1. Ga2CaS4 (Cccm, no. 66): Boltzmann equation in r²SCAN share of the lattice thermal conductivity that is tunnelling between modes at 300 K by the Boltzmann equation in r2SCAN 6.26 %, ratio of the best direction's lattice thermal conductivity to the worst's at 300 K by the Boltzmann equation in r2SCAN 2.88, lattice thermal conductivity in r2SCAN at 300 K in the worst direction 1.89 W/(m K), mean width of the phonons, as a share of their frequency, at 300 K by the Boltzmann equation in r2SCAN 2.35 %, mean lattice thermal conductivity at 300 K by the Boltzmann equation in r2SCAN 3.09 W/(m K)
2. wolframite TaInO4 (P2/c, no. 13): G0W0@r²SCAN calculated excess of the least direct gap over the band gap by G0W0, before the exciton 0.21 eV
3. Ga2Mn5Si (I4/mmm, no. 139): r²SCAN+DMFT at 600 K with a fixed double counting resistivity's change with a tenth of the assumed scattering rate 3 %, paramagnet's power factor at 600 K by DMFT 0.0 μW/(cm K²), electrons' thermal conductivity at 600 K by DMFT 9.18 W/(m K)
4. Sc4GeTe3 (P2/c, no. 13): r2SCAN density 5.37 g/cm³, energy above competing phases 9 meV/atom, cohesive energy 4.62 eV/atom, states at Fermi level 0.47 per eV per atom
5. MgCa8 (I4/mmm, no. 139): linear response in r²SCAN electron-phonon coupling λ 0.16
6. Be2MgTe3 (Cc, no. 9), (3 3 -1) face: r2SCAN surface energy 0.38 J/m²
7. Cu6La2Sr (P6/mmm, no. 191): Meep, on r²SCAN wire-grid extinction ratio at 365 nm 21.7 dB, wire-grid transmittance at 365 nm 64 %
8. InRuLa3 (P6_3/mmc, no. 194): r2SCAN volume 30.1 Å³ per atom
9. Mn2ThGe2 (I4/mmm, no. 139): r2SCAN energy of formation -0.60 eV per atom
10. SnHgSe (Cmme, no. 67): r²SCAN+rVV10 width of the hyperbolic range of photon energy 0.00 eV, chroma C* 3, lightness L* 80, redness a* -2, yellowness b* -2, least plasma energy over polarisations 2.99 eV
11. InGeS3 (P-31m, no. 162): HSE06 net moment 0.00 μB per atom
12. AlGaCu2O4 (P-3m1, no. 164): r2SCAN shear modulus 76 GPa, Young's modulus 200 GPa
13. LiSn4Se5 (I4/m): r²SCAN+rVV10, for the best-conducting or the mean polarisation energy of the lowest plasmon for the best-conducting or the mean polarisation 1.06 eV
14. Pr2Er3Se6 (C2/m), (10-1) surface: r²SCAN+rVV10 work function 2.89 eV
15. Ag3AuTe2 (I4132): strained cells' stresses (r²SCAN+rVV10) longitudinal modulus, as AMSET was given it 70 GPa
16. Re6Cs4S13 (C2/c, no. 15), gap: own, wavelength: 2000, pitch: 900, height: 1000: Meep, on r²SCAN+rVV10 efficiency of a flat lens's zone at 2000 nm 78.7 %